rev-vdW-DF2 predicts that oxygen incorporated at one Si lattice site 4.2 Å beneath the TaSi2(10-12) surface (Si-terminated) (O relaxes off the site) (remark: this method missed its lab check on pure metals) has a substitution energy (O taken from gaseous H2O minus H2, Si returned to solid Si) of 2.59 eV.
PBEsol on HSE06 geometries gives the Ti_Si–H_i complex in β-silicon nitride in P63/m, #176 (charge -2, spin 1/2, about Cs symmetry, nucleus: H with 2 Si at 1.75 Å and 1 Ti at 1.78 Å, part of the defect, 1.78 Å from the atom with the most spin) an isotropic ¹H hyperfine coupling a of -15.7 MHz, an axial ¹H hyperfine coupling b (A∥ = a + 2b) of 9.48 MHz and a net spin on the atom (in its Voronoi cell) of 0.014 electrons.
HSE06 on r2SCAN geometries predicts that a Ga atom (bonded to 4 O at 1.82 to 1.87 Å) in a-In–Ga–Zn–O with cation ratio In:Ga:Zn = 1:1:4 (defect-free, quenched sample 1) (remark: such values missed their lab check; a learned potential made the glass) has a quadrupole coupling C_Q of ⁷¹Ga of -9.9 MHz.
HISS predicts that an O vacancy near the interface of SiO2 on 4H-SiC(11-20) (0.6 Å into the amorphous SiO2 from interface 1, at a site bonded to 2 Si) (remark: one site in one model; the same calculation in HSE06 missed its lab check) has an effective correlation energy U (charge +1) of 0.01 eV.
r2SCAN+rVV10 gives the band of the up-and-down vibration of H bonded to three Ru (one mode per cell) at the reacting site before the step Et* + H* → C2H6 (earlier: C2H6 dissociates at a bond to H) on clean Ru(0001) (1.0 nm² cell) (remark: not checked against measurements) an infrared intensity (per cell, field normal to the surface) of 0.0 km/mol.
RPBE//rev-vdW-DF2 predicts that an adlayer of CH3 on Al/Ir-terminated IrAl(110) (1.02 nm² cell) (remark: not checked against measurements; the surface itself rearranges; at best metastable in rev-vdW-DF2; a forced packing, past saturation) has a mean adsorption energy per adsorbate (negative if bound) (13.7 per nm²) of -0.27 eV.
optB88-vdW//r2SCAN+rVV10 predicts that a full inhibitor layer of ethanol (bound by EtOH → C2H5O* + ½ H2) on bare Co(0001) (1.47 nm² cell, 5.4 molecules per nm²) (remark: r2SCAN+rVV10 missed its lab check on layers' densities and losses) has a mean reaction energy per molecule of -0.83 eV and a reaction energy of putting back the most weakly held molecule of -0.66 eV.
ωB97M-V//ωB97X-D3(BJ) gives gaseous TiHF2⁻ (anion of: difluorohydridotitanium) a ground-state spin multiplicity of 3.
ωB97M-V//ωB97X-D3(BJ) predicts that Cl loss from TaFCl2⁺ to give TaFCl⁺ in the gas phase (remark: not checked against measurements) has a dissociation energy at 0 K of 5.01 eV.
scalar-relativistic Hartree-Fock predicts that an isolated pair of neutral Ar and Rb atoms (lowest electronic state found, classical scattering by the repulsive part of the potential, by centre-of-mass energy) (remark: not checked against measurements) has a momentum-transfer cross section (at 100 eV) of 4.68 Å², a momentum-transfer cross section (at 300 eV) of 2.58 Å², a momentum-transfer cross section (at 1000 eV) of 1.20 Å² and a momentum-transfer cross section (at 3000 eV) of 0.572 Å².
ωB97X-D3(BJ) gives gaseous SiCl3(OSiH3)⁺ (doublet, cation of: trichloro(siloxy)silane) a Hirshfeld charge on the central Si atom of 0.48 e, a least positive Hirshfeld charge on one Cl atom of 0.02 e, a most positive Hirshfeld charge on one Cl atom of 0.15 e, a Hirshfeld charge on the siloxo ligand of 0.33 e, a Hirshfeld spin population on the central Si atom of 0.02 and a lowest Hirshfeld spin population on one Cl atom of 0.00.
harmonic transition-state theory on optB88-vdW//rev-vdW-DF2 predicts that CH2CCH* → CH2C* + CH* on the Ni/Si-terminated NiSi(010) surface (b < a < c) (remark: the same calculation in rev-vdW-DF2 missed its lab check on barriers) has a log10 of the forward rate constant in s⁻¹ (200 °C) of -4.5, a log10 of the forward rate constant in s⁻¹ (300 °C) of -1.3, a log10 of the forward rate constant in s⁻¹ (400 °C) of 0.9 and a log10 of the backward rate constant in s⁻¹ (300 °C, per site at unit coverages) of -1.9.
r²SCAN gives Ti-substituted Pca2₁ HfO2, 9.38% of cation sites (stress-free, one quasi-random Hf29Ti3O64 cell) a mean static permittivity (at fixed strain) of 25.6, a static permittivity along the long axis a (at fixed strain) of 21.2, a static permittivity along b (at fixed strain) of 27.8 and a static permittivity along the polar axis c (at fixed strain) of 27.7.
r2SCAN with half a core hole predicts that an O atom (neighbours Zn at 1.97 Å (which has 5 O), In at 2.10 Å (6 O), Ga at 2.14 Å (5 O), In at 2.23 Å (6 O)) in amorphous In-Ga-Zn oxide (In:Ga:Zn = 4:2:3) (defect-free, quenched sample 2, 1 eV broadening, energy scale calibrated to ZnO's measured peak) (remark: not checked against measurements; a learned potential made the glass) has a peak cross-section of the O K-edge absorption (1st of 2 peaks) of 0.97 Mb and a peak cross-section of the O K-edge absorption (2nd of 2 peaks) of 1.05 Mb.
r2SCAN+rVV10 gives Ruddlesden-Popper-type Sr2TiO4 with lead substituting for 2 of the strontium atoms in 4 formula units (lowest arrangement found, stress-free, space group P-1) (remark: not checked against measurements) a largest displacement of O from its ideal site of 0.35 Å.
r²SCAN gives an O atom (bonded to 1 In, 1 Ga and 1 Zn; 3.39 Å from the defect) at interstitial H (charge -1; as a hydroxyl; nearest metals Ga at 2.4 Å, Zn at 2.7 Å, In at 2.7 Å, In at 2.9 Å and Ga at 2.9 Å) in low-density a-InGaZnO4 model with ρ = 4.75 g·cm⁻³ (remark: not checked against measurements; a learned potential made the glass; it may ionize in a larger cell; metals trap two of the electrons, and in HSE06 such forms are almost never as stable as charge +1; without the cell's charged background, about 0.2 eV higher per unit of positive charge; with the core hole its sign may differ) an initial-state O 1s binding-energy shift (relative to its element's mean in the defect-free film) of 0.06 eV and an initial-state O 1s binding-energy shift (relative to the same atom without the defect) of -0.12 eV.
r2SCAN on PBEsol geometries gives Pd on Rh's site at the 1/2⟨110⟩ 60° dislocation in Rh in Fm-3m (Burgers vector 1/2⟨110⟩, line along ⟨110⟩, glide plane (111), one defect per 8.0 Å of line) (remark: this method missed its lab check in other metals) a binding energy to the dislocation (positive if they attract) of 0.24 eV.
PBE0-D3(BJ) gives gaseous Y(NHtBu)3 a dipole moment of 0.03 D, a HOMO energy of -5.82 eV, a calculated HOMO-LUMO gap of 4.68 eV, a zero-point energy of 1078.5 kJ/mol, a standard entropy at 298 K of 649 J/(mol K) and a harmonic wavenumber of the strongest infrared band of 1251 cm-1.
ωB97M-V/SMD//B3LYP-D4 with no outer waters gives the association equilibrium [SiO2(OH)2]²⁻ + C3H4O4 ⇄ [Si(C3H2O4)(OH)4]²⁻ in aqueous medium (ligand, in any protonation state: malonate) (remark: not checked against measurements, and ωB97M-V/SMD's mean absolute error on binding constants is 8.1 log units) a log10 of the equilibrium constant at 25 °C of 20.5 and a standard Gibbs energy of reaction at 25 °C of -117.0 kJ/mol.
HSE06 + transition-state theory with r2SCAN prefactors predicts that H interstitial in amorphous In-Ga-Zn-O (In:Ga:Zn = 5:1:6) (162-atom sample no. 7) (remark: a learned potential made the glass; the activation energy is too high, to judge by measurements) has an activation energy of the defect's diffusivity (charge +1, 100 to 400 °C) of 1.08 eV and a log10 of the diffusivity's Arrhenius prefactor in cm²/s (charge +1, 100 to 400 °C) of -1.7.
DFT-LDA predicts that polar orthorhombic HfO2 (space group Pca2₁) ((111) film at +3% biaxial strain, lowest unconstrained path found for polarization reversal in 32 formula units) (remark: not checked against measurements) has a switching barrier of 26.5 meV per formula unit.
r2SCAN-D4//ωB97X-D3(BJ) gives the gas-phase ion-pair formation e⁻ + TiCl4(NCMe) → TiCl4⁻ + MeCN⁺ + e⁻ (NCMe: acetonitrile) (remark: not checked against measurements) a thermochemical threshold energy at 0 K of 9.62 eV.
HSE gives diffusion of interstitial Pd in monoclinic gallia (path: the lowest for long-range travel along one line, charge 0) (remark: not checked against measurements) a lowest principal value of the saddle's elastic dipole less the ground state's orientation average (positive if it expands the crystal) of -2.1 eV, a middle principal value of the saddle's elastic dipole less the ground state's orientation average (positive if it expands the crystal) of -2.0 eV and a highest principal value of the saddle's elastic dipole less the ground state's orientation average (positive if it expands the crystal) of 0.8 eV.
r²SCAN predicts that the Σ5 (310)[001] symmetric tilt grain boundary in diamond-cubic Si (remark: from thin grains and few k-points, so it can be tenths of an eV off) has a highest occupied level relative to the bulk valence band maximum of -0.22 eV and a lowest empty level relative to the bulk conduction band minimum of 0.11 eV.